Computed values

CaInAlCl6 in P312 by HSE06 (remark: doubtful) → hole mass (harmonic mean over directions) 0.771 m_e
CsCaAt3 in P63/mmc by HLE17 → hole mass (harmonic mean over directions) 1.193 m_e
Y3O4I in P4/mmm by optB88-vdW → hole mass (harmonic mean over directions) 1.185 m_e
Ag₂AlGaS₄ in I-4, tetragonal by PBEsol+D3(BJ) → hole mass (harmonic mean over directions) 0.530 m_e, shear modulus (Hill average) 18.59 GPa, Young's modulus (Hill average) 51.76 GPa, highest zone-centre vibration of the computed cell 444.1 cm⁻¹, energy of mixing from AgGaS2 and AgAlS2 in the I-42d structure 1.240 meV/atom, Poisson's ratio (Hill average) 0.392